Within r²SCAN, orthorhombic Ta2Mo5Co (Pmmm) is found to have a crystal density of 11.96 g/cm³, an average distance from each atom to its closest neighbor of 2.688 Å, a lattice parameter along the a axis of 3.185 Å, a b of 4.444 Å, a c-axis length of 8.837 Å and an average distance from the Ta site to its 14 nearest neighbors of 2.910 Å.
cubic Ba2NbMoO6 (Fm-3m) (at 5 GPa) was studied in LDA (remark: not the ground state), where its computed electronic band gap equals 0.00 eV.
rhombohedral Pb2CdSnS4 (R-3m) was studied in HSE06, where its lattice parameter along the a axis equals 4.103 Å, its c-axis length equals 40.19 Å, its crystal density equals 6.579 g/cm³ and its average distance from each atom to its closest neighbor equals 2.871 Å.
hexagonal La2YScO6 (P-6m2) (-3% uniaxial strain along [0001], other dimensions held) was studied in B3PW91, where its computed electronic band gap equals 3.41 eV.